ordered Ba₀.₇₅Sr₀.₂₅RhCoSn₂ [I4mm] / r²SCAN+rVV10 / density of states within about 0.4 eV of the Fermi level: 0.795 states/eV per atom / energy of mixing from BaRhCoSn2 and SrRhCoSn2 in the P4/nmm structure: 1.518 meV/atom
Ca₃PdZn₈ [C2/m], sodium-on-calcium substitution (16-fold site), 1 in 9 / r2SCAN / density of states within about 0.4 eV of the Fermi level: 0.386 states/eV per atom
Nb₆C₅N [P3̄1m], neutral vacancy on the carbon sublattice (site 1 of 3), 36-atom cell / r2SCAN / density of states within about 0.4 eV of the Fermi level: 0.413 states/eV per atom
LaOs₂GaCuC [P4mm] / r²SCAN+SOC / density of states within about 0.4 eV of the Fermi level: 0.428 states/eV per atom
LaIrCoSi₂ [I4̄m2], neutral silicon antisite on the cobalt site, 25-atom cell / r2SCAN / density of states within about 0.4 eV of the Fermi level: 0.479 states/eV per atom
Zr6RuTe2 [P31m], neutral Te interstitial, 27-atom cell / r2SCAN / density of states within about 0.4 eV of the Fermi level: 0.670 states/eV per atom
IrCo₉ [P6̄m2] / AM05 / density of states within about 0.4 eV of the Fermi level: 1.077 states/eV per atom / spin polarisation near the Fermi level: -34.18 % / largest spin moment on one atom: 1.612 μB
Pt3In7 [Im-3m] / HSEsol / density of states within about 0.4 eV of the Fermi level: 0.206 states/eV per atom
Nb₂MoCN₂ [P3m1], antimony-on-niobium substitution (next to 3 C and 3 N), 1 in 8 / r²SCAN+rVV10+SOC / density of states within about 0.4 eV of the Fermi level: 0.114 states/eV per atom
Hf₂TaS₄Te₂ [P3m1] / PBEsol / density of states within about 0.4 eV of the Fermi level: 0.378 states/eV per atom
Sr₃LaAg₂Zn₂ [Cm] / BEEF-vdW / density of states within about 0.4 eV of the Fermi level: 0.961 states/eV per atom / energy of mixing from Sr2AgZn and La2AgZn in the Amm2 structure: 22.52 meV/atom
HfTa₃V₈ [P3m1] / HISS / density of states within about 0.4 eV of the Fermi level: 0.918 states/eV per atom